As measured, Mg2SiO4 (forsterite, Pnma) has an optical gap of 7.5 eV (single crystal, onset of absorption, possibly excitonic, band gap may be higher, optical transmission). With PBEsol+D3(BJ), we obtain for trigonal Mg2SiO4 (dimagnesium silicate) (P-3m1, #164) a calculated VBM–CBM gap of 4.80 eV.

With HSE06, we obtain for rhombohedral Al2 P1 Sb1 (R3m, #160) (at 4 GPa) a calculated VBM–CBM gap of 0.74 eV.

With PBEsol, we obtain for tetragonal K2 Li1 Na1 Te2 (P-4m2, #115) a static k value of 9.3.

With PBEsol, we obtain for Cu2CdSnTe4 (I-42m) (+0.8% uniaxial strain along [001]) a strain energy of 0.209 meV atom⁻¹ and a stress along the uniaxial loading direction (positive for tension) of 0.287 GPa.

With PBEsol, we obtain for monoclinic N3 Nb1 V1 Zr1 (Cm, #8) an atomic volume of 10.4 A^3/atom.

With rMS-RPBEl, we obtain for tetragonal Mo2 Ru4 Si5 Ta1 (I4/mmm, #139) an enthalpy of formation of -0.45 eV/atom.

Calculations on tetragonal MnSn2 (manganese distannide) (I4/mcm, #140) with WC yield a calculated VBM–CBM gap of 0.00 eV.

With PBEsol, we obtain for tetragonal Ga1 Y5 (P4/mmm, #123) an elastic stiffness coefficient c33 of 63.03 GPa, an elastic stiffness coefficient c44 of 39.02 GPa, a polarization-averaged intraband plasma energy of 3.039 eV, a ħω_p,ab of 3.164 eV, a ⟨ρλ⟩ (orientational average) of 16.11 10⁻¹⁶ Ω m² and a ρ_0λ within the basal plane of 15.82 10⁻¹⁶ Ω m².

Calculations on rhombohedral Cd3 Hg1 S3 Te1 (R3m, #160) with HSE06 yield a calculated VBM–CBM gap of 1.19 eV.

With MACE-MPA-0 (machine-learned potential), we obtain for rhombohedral As1 Ga5 N1 P3 (R3m, #160) an atomic volume of 19.5 A^3/atom.

Calculations on cubic Al1 Lu1 (Pm-3m, #221) (+1.6% [001] uniaxial strain) with r2SCAN+SOC yield an atomic volume of 21.3 A^3/atom.

Calculations on monoclinic Br1 Cl1 F4 Hf1 K2 (Cm, #8) (at 1.5 GPa) with r2SCAN yield a first-shell K bond distance (max.) of 2.781 Å and a (V − V_0)/V_0 of -7.211 %.